Within DFT-LDA, Ga3IrNb2 (space group R-3m, #166) (remark: doubtful: it includes the strain energy of another functional's geometry) is found to have an energy of formation of -0.41 eV/atom. Fe4IrCoGe2 (space group P-4m2) was studied in OFR2 (remark: doubtful: it includes the strain energy of another functional's geometry), where its energy of formation equals -0.14 eV/atom.